Calculations on S-site As (As_S) in barium chromium sulfide (Ba₃Cr₂S₆) (space group R3̄c, #167) (1 in 24) with DFT (r2SCAN) (remark: not the ground state) yield a total magnetization of the cell of 23 Bohr magnetons and a highest spin magnetic moment among all atomic sites of 2.998 Bohr magnetons.
With GW (G0W0@r2SCAN), we obtain for Ge-site Sn (Sn_Ge) in thortveitite-type Sc₂Ge₂O₇ (1 in 6) a calculated largest spacing between adjacent energy levels near the Fermi level of 6.329 eV and a calculated energy separation between the highest filled and lowest empty states of 6.329 eV.
With DFT (r2SCAN), we obtain for Br substituting for Te in La3RuTe (space group C2/m) (1 in 6) (remark: doubtful: the cells may differ in a second way, such as a distortion that only some of them made, so their differences needn't come from the stated change) a unit-cell parameter a of 12.23 Å, a lattice parameter b of 4.503 Å, a lattice constant c of 11.78 Å, a doped-site bond distance d_avg, averaged over the 9 nearest neighbours of 3.575 Å and a change in average atomic volume of 1.406 %.
Calculations on Mn3Zn2Ga2 (space group C2/m) with hybrid DFT (HSE06) yield a net spin moment of 1.50 μB/atom.
With hybrid DFT (HSE06), we obtain for Ag-site In (In_Ag) (10-fold site) in intermetallic SrAg₈Ga₄ (space group P1̄, #2) (1 in 16) a density of states within about 0.4 eV of the Fermi energy of 0.262 states/eV per atom.
Calculations on CsClF₆(112̄0) (space group R3̄m, #166) (8.6 Å film) with PBEsol+D3 yield an IP of 7.36 eV.
Calculations on intermetallic RuCu₅(100) (space group C2/m, #12) (7.7 Å film) with r2SCAN+SOC yield a density of states within about 0.2 eV of the Fermi energy of 0.530 states/eV per atom.
Calculations on a sheet of HfVS₂Se₂ with DFT (LDA) yield a density of states within about 0.4 eV of the Fermi energy of 0.535 states/eV per atom, a DOS spin polarization near EF of 52.99 % and a highest spin magnetic moment among all atomic sites of 0.993 Bohr magnetons.
With DFT (LDA), we obtain for Si-site Co (Co_Si) (site 4 of 7) in SnGe₂Si₇ (space group Imm2, #44) (1 in 35) (remark: doubtful: it includes the strain energy of another functional's geometry) a substitutional energy of 1.44 eV.
With DFT-PBEsol, we obtain for Pd-site Cd (Cd_Pd) in intermetallic Y₂Pd₂In (space group P4/mbm, #127) (1 in 12) a density of states within about 0.4 eV of the Fermi energy of 0.612 states/eV per atom.
With HISS, we obtain for orthorhombic WP₂(100) (9.5 Å film) a workfunction of 4.95 eV.
Calculations on Sb substituting for Si (site 5 of 5) in Sn3Si5C6Ge2 (space group P1) (1 in 10) with SOGGA (remark: doubtful: it includes the strain energy of another functional's geometry) yield a substitutional energy of 1.28 eV.